Computed values

the reaction Ru(C6H6)(chd)* → Ru(C6H6)* + chd* on Al-terminated RuAl(100) precovered with 4.3 C2H5 per nm² (1.61 nm² cell, chd: 1,3-cyclohexadiene) was studied in harmonic transition-state theory on RPBE//rev-vdW-DF2 (remark: only an estimate, as no saddle converged; may be too fast, as any rise to the separated fragments isn't counted), where its log₁₀ of the reaction probability per gas-surface collision at 300 °C, without blocking by the layer equals -77.9.

Within harmonic transition-state theory on rev-vdW-DF2, the reaction MoH2Cp2* → MoHCp2* + H* on Mo(321) precovered with 6.6 CO per nm² (1.67 nm² surface supercell) (remark: this method missed its lab check on clean surfaces' barriers; may be too fast, as any rise to the separated fragments isn't counted) is found to have a log₁₀ of the reaction probability per gas-surface collision at 300 °C, without blocking by the layer of 0.0.

the elementary step RhF6* → RhF5* + F* on F-covered Rh(111) with 9.9 preadsorbed F atoms per nm² (1.01 nm² surface supercell) was studied in harmonic transition-state theory on rev-vdW-DF2 (remark: this method missed its lab check on clean surfaces' barriers; any barrier to entering the layer is left out; may be too fast, as any rise to the separated fragments isn't counted), where its log₁₀ of the reaction probability per gas-surface collision at 300 °C, without blocking by the layer equals 0.0.

the decomposition of SiH3N(CH3)2* to N(CH3)2* + SiH3* on PF3-covered Ni/Si-terminated NiSi(111) at 2.6 PF3/nm² (1.16 nm² surface supercell) was studied in harmonic transition-state theory on rev-vdW-DF2 (remark: this method missed its lab check on clean surfaces' barriers; the saddle has no imaginary mode on a rigid slab; the layer rearranges into a higher form than its reference, and a lower one may exist; may be too fast, as any rise to the separated fragments isn't counted), where its log₁₀ of the reaction probability per gas-surface collision at 300 °C, without blocking by the layer equals 0.0.

the reaction Ir(CH2CHCHCH2)(Cp)* → Ir(cyclo[CCHCHCHCH])(CH2CHCHCH2)* + H* on Ir(111) precovered with 7.4 O per nm² (1.61 nm² surface supercell) was studied in harmonic transition-state theory on r2SCAN+rVV10//rev-vdW-DF2 (remark: the same calculation in rev-vdW-DF2 missed its lab check on clean surfaces' barriers; any barrier to entering the layer is left out; may be too fast, as any rise to the separated fragments isn't counted), where its log₁₀ of the reaction probability per gas-surface collision at 300 °C, without blocking by the layer equals 0.0.

the step Ru(acac)3* → Ru(acac)2* + acac* on the (0001) face of ruthenium precovered by 5.7 CO adsorbates per nm² (1.59 nm² cell, acac: acetylacetonate) was studied in harmonic transition-state theory on optB88-vdW//rev-vdW-DF2 (remark: the same calculation in rev-vdW-DF2 missed its lab check on clean surfaces' barriers; the path may rise further; any barrier to entering the layer is left out; only an estimate, as no saddle converged; may be too fast, as any rise to the separated fragments isn't counted), where its log₁₀ of the reaction probability per gas-surface collision at 300 °C, without blocking by the layer equals 0.0.

Within harmonic transition-state theory on r2SCAN+rVV10//rev-vdW-DF2, the reaction AlH3(N(CH3)3)* → AlH3* + N(CH3)3* on Al-terminated θ-CuAl2(001) precovered with 6.2 I per nm² (1.46 nm² surface supercell) (remark: the same calculation in rev-vdW-DF2 missed its lab check on clean surfaces' barriers; the surface itself rearranges; any barrier to entering the layer is left out; no saddle, and the path may rise further; may be too fast, as any rise to the separated fragments isn't counted) is found to have a log₁₀ of the reaction probability per gas-surface collision at 300 °C, without blocking by the layer of -1.3.

Within harmonic transition-state theory on r2SCAN+rVV10//rev-vdW-DF2, the reaction Co(tmeda)Cl2* → Co(CH3N(CH2)CH2CH2N(CH3)CH3)Cl2* + H* on Co/Si-terminated CoSi(100) precovered with 14.1 Si per nm² (1.56 nm² cell, tmeda: tetramethylethylenediamine) (remark: the same calculation in rev-vdW-DF2 missed its lab check on clean surfaces' barriers; the surface itself rearranges; the energy of spin polarization is rev-vdW-DF2's; the slab's lower magnetic state isn't used; may be too fast, as any rise to the separated fragments isn't counted) is found to have a log10 γ at 300 °C, γ = reaction probability per gas-surface collision of -8.0.

the reaction Si2H6* → SiH3SiH2* + H* on Si-terminated C54-TiSi2(111) precovered with 15.4 F per nm² (1.36 nm² cell) was studied in harmonic transition-state theory on rev-vdW-DF2 (remark: this method missed its lab check on clean surfaces' barriers; the layer has a lower arrangement that the search missed; the surface itself rearranges; counts from the reactant's rearranged layer; the top may be too high, as its layer is in a higher form than the reactant's; may include a further rebuilding of the surface), where its log₁₀ of the reaction probability per gas-surface collision at 300 °C, without blocking by the layer equals -15.1.

Within harmonic transition-state theory on RPBE//rev-vdW-DF2, the dissociation of Si3H8* into SiH3SiHSiH3* and H* on the Si-terminated (112) surface of tetragonal WSi2 precovered with 9.6 Si/nm² (1.24 nm² surface supercell) is found to have a log10 γ at 300 °C, γ = reaction probability per gas-surface collision of -13.1.

the reaction Al(CH3)2Cl* → Al(CH3)Cl* + CH3* on Al-terminated Al3Ta(110) whose surface already holds 8.6 CH3O per nm² (1.4 nm² surface supercell) was studied in harmonic transition-state theory on rev-vdW-DF2 (remark: this method missed its lab check on clean surfaces' barriers; the layer has a lower arrangement that the search missed; the surface itself rearranges; the layer rearranges into a higher form than its reference, and a lower one may exist; may be too fast, as any rise to the separated fragments isn't counted), where its log₁₀ of the reaction probability per gas-surface collision at 300 °C, without blocking by the layer equals -18.2.

the reaction AlH(CH3)2* → AlH(CH3)* + CH3* on Al/Ir-terminated IrAl(110) precovered with 2.9 PF3 per nm² (1.02 nm² cell) was studied in harmonic transition-state theory on r2SCAN+rVV10//rev-vdW-DF2 (remark: the same calculation in rev-vdW-DF2 missed its lab check on clean surfaces' barriers; the layer rearranges into a higher form than its reference, and a lower one may exist), where its log₁₀ of the reaction probability per gas-surface collision at 300 °C, without blocking by the layer equals 0.0.

the SiCl4* → SiCl3* + Cl* step on Si-terminated NbSi2(10-12) at a CH3 precoverage of 6.5 nm⁻² (1.53 nm² surface supercell) was studied in harmonic transition-state theory on RPBE//rev-vdW-DF2 (remark: the barrier may be too high, as the path starts above the reactants' lowest state; the surface itself rearranges; may include a further rebuilding of the surface; the barrier may be too low, as DFT didn't follow the whole path; may be too fast, as any rise to the separated fragments isn't counted), where its log₁₀ of the reaction probability per gas-surface collision at 300 °C, without blocking by the layer equals -21.5.

Within harmonic transition-state theory on r2SCAN+rVV10//rev-vdW-DF2, the reaction Si3H8* → SiH3SiH2SiH2* + H* on Si-terminated TaSi2(10-12) precovered with 15.7 F per nm² (1.53 nm² cell) (remark: the same calculation in rev-vdW-DF2 missed its lab check on clean surfaces' barriers; the layer has a lower arrangement that the search missed; the surface itself rearranges; counts from the reactant's rearranged layer; the search may have missed a lower arrangement of the layer; may include a further rebuilding of the surface) is found to have a log₁₀ of the reaction probability per gas-surface collision at 300 °C, without blocking by the layer of -8.5.

Within harmonic transition-state theory on rev-vdW-DF2, the SiH2I2* → SiHI2* + H* elementary reaction on Si-terminated PtSi ((011) facet, axes b < a < c) with an I precoverage of 6.3 per nm² (1.58 nm² surface supercell) (remark: this method missed its lab check on clean surfaces' barriers) is found to have a log₁₀ of the reaction probability per gas-surface collision at 300 °C, without blocking by the layer of -17.0.